MgCoGe2O6 (space group P21/c) by r2SCAN+U => hole mass (at 3° from c) 7.2 m_e, hole mass (along b) 18 m_e